Simulation summary

We ran rev-vdW-DF2 on SiClI2 adsorbed on Si/Ti-terminated C54-TiSi2(131) (axes a < b < c) (remark: some starts fell apart, so it may be short-lived) and found that its nearest-neighbour Si_ads–Ti_surf distance is 2.53 angstrom, its d_min(Si_ads-Si_surf) is 2.85 angstrom, its nearest-neighbour I_ads–Ti_surf distance is 2.71 angstrom, its Cl–Si bond distance in the adsorbate is 2.09 angstrom and its longest intra-adsorbate Si-I bond length is 2.92 angstrom.

We ran rev-vdW-DF2 on the Si3H8/TiSi(210) adsorption system (Si-terminated surface, crystal axes chosen so that b < c < a) (remark: an adsorbate has partly split) and found that its nearest-neighbour Si_ads–Ti_surf distance is 2.64 angstrom, its d_min(Si_ads-Si_surf) is 2.84 angstrom, its nearest-neighbour H_ads–Ti_surf distance is 1.87 angstrom, its longest intra-adsorbate Si-H bond length is 1.61 angstrom and its longest Si-Si bond length in the adsorbate is 2.69 angstrom.